First-principles data

rev-vdW-DF2 gives the reaction Mo(PF2)2(PF3)3* → Mo(PF2)2(PF3)2* + PF3* on Mo(110) (remark: the barrier may be too low, as DFT didn't follow the whole path) a length of the breaking Mo-P bond in the transition state of 3.60 Å, a modulus of the imaginary harmonic frequency of the transition structure on a rigid slab of 20 cm^-1, a net Bader charge of the adsorbate at the transition state of -1.85 e and a ZPE(TS) − ZPE(reactant state) of -0.02 eV.